Simulation summary

When η-AuSn₄ in Ccce, orthorhombic ([010]–[001] shear strain: +1.5%) is calculated with DFT (PBEsol) (remark: doubtful), the strain energy E_s is 0.073 meV per atom.

When SrSnO₃ in Imma, orthorhombic (biaxial ε_∥ = +2%, (100) plane) is calculated with DFT (PBEsol) (remark: doubtful: two programs disagree under PBEsol), the strain energy E_s is 9.532 meV per atom.

When Hg4ZnSeTe4 in R3m (+0.5% uniaxial strain along [0001]) is calculated with Stillinger-Weber (force field), the strain energy E_s is 0.123 meV per atom and the stress along the uniaxial loading direction (positive for tension) is 0.251 GPa.

When CdHg₄Se₅ in I4̄, tetragonal (biaxial ε_∥ = -3%, (001) plane) is calculated with DFT (PBEsol), the strain energy E_s is 6.739 meV per atom and the mean in-plane stress (negative in compression) is -1.246 GPa.

We ran DFT (PBEsol) on V₂MoSn in Ama2, orthorhombic (biaxial ε_∥ = +1.5%, (010) plane) and found that its strain energy E_s is 6.243 meV per atom and its mean in-plane stress (negative in compression) is 4.364 GPa.

When Hf₅ZrSe₈ in P1, triclinic (+1% strain applied along the [001] axis) is calculated with PET-MAD-S 1.6 (machine-learned potential), the strain energy E_s is 0.907 meV per atom and the stress along the uniaxial loading direction (positive for tension) is 1.278 GPa.

When Nb2O5 in C2/m (+4.5% shear strain between [001] and [010]) is calculated with DFT (PBEsol), the strain energy E_s is 2.063 meV per atom and the shear stress τ is 0.838 GPa.

We ran GFN1-xTB (tight binding) on Sn₄Ge₁₀SiC in P1, triclinic ((001) biaxial strain, ε_∥ = -2.25%, ε_⊥ = 0) and found that its strain energy E_s is 4.921 meV per atom and its mean in-plane stress (negative in compression) is -1.345 GPa.